{"compound": "ordered Ge0.75Si0.25O2", "space_group": "P2/m, no. 10", "system": "biaxial ε_∥ = +2.4%, (010) plane", "method": "rigid-ion Morse (force field)", "strain energy E_s [meV per atom]": 14.36, "half-trace of the in-plane stress tensor (compression negative) [GPa]": 9.812}
{"compound": "niobium osmium oxide (NbOsO4)", "space_group": "Cmmm, no. 65", "system": "-1% axial strain in the [100] direction", "method": "BLYP", "density of states within about 0.2 eV of the Fermi energy [states/eV per atom]": 0.567}
{"compound": "hafnium titanium tungsten nitride (HfTiWN3)", "space_group": "P3m1, no. 156", "method": "DFT-PBEsol", "E_form [eV per atom]": -1.31}
{"compound": "Cu7Zn intermetallic", "space_group": "P2/m, no. 10", "system": "under biaxial strain of +1.6% in the (001) plane, other dimensions fixed", "method": "PW91", "density of states at the Fermi level [states/eV per atom]": 0.289}
{"compound": "ordered Mg0.75Zn0.25O", "space_group": "Pm-3m, no. 221", "method": "WC", "average electron effective mass [m_0]": 0.28}
{"compound": "NaYS2", "space_group": "R-3m", "method": "DFT-r2SCAN", "calculated minimum direct band gap [eV]": 3.545}
{"compound": "ordered In0.5Al0.5N", "space_group": "P3m1, no. 156", "system": "biaxial ε_∥ = -2%, (0001) plane", "method": "DFT-PBE", "remark": "without LO-TO splitting", "highest-frequency Γ mode without LO–TO splitting [cm^-1]": 712}
{"compound": "NiPS3", "space_group": "C2/m, no. 12", "system": "biaxial ε_∥ = +0.5%, (001) plane", "method": "PBE+D3(BJ)", "d_max from Ni to its first coordination shell [angstrom]": 2.415, "relative change in the (001) interplanar spacing [%]": -0.221}
{"compound": "sodium zinc germanide (Na6ZnGe2)", "space_group": "C2/m, no. 12", "method": "r2SCAN+rVV10", "density of states within about 0.2 eV of the Fermi energy [states/eV per atom]": 0.045}
{"compound": "CdI2-type ZrSe2", "method": "DFT (LDA)", "G_VRH [GPa]": 25.51, "isotropic Young's modulus in the Voigt–Reuss–Hill (VRH) scheme [GPa]": 61.77, "Poisson's ratio (Hill)": 0.211}
{"compound": "Cd2BeSeTe2", "space_group": "P3m1, no. 156", "method": "DFT-HSE06", "calculated minimum direct band gap [eV]": 1.391}
{"compound": "fcc La", "space_group": "Fm-3m", "method": "CHGNet 0.3.0 (machine-learned potential)", "single-crystal elastic constant C11 [GPa]": 17.50, "single-crystal elastic constant C12 [GPa]": 21.08, "single-crystal elastic constant C44 [GPa]": 9.96, "observed": "C11 = 34.5 GPa (fcc, single crystal, 298 K, metastable fcc phase), C12 = 20.4 GPa (fcc, single crystal, 298 K, metastable fcc phase), C44 = 18 GPa (fcc, single crystal, 298 K, metastable fcc phase)"}